{"compound": "Ir(111), with a quarter layer of O in fcc hollows (2×2)", "system": "B atom (bonded to 3 C, and to O of the surface) of intact adsorbed BMe3, coverage 0.98 per nm²", "method": "RPBE ΔSCF on r2SCAN+rVV10 geometries", "remark": "its lab check passed, but had no case like this", "B 1s core-level binding energy relative to EF (calibrated against one experimental peak) [eV]": 187.94}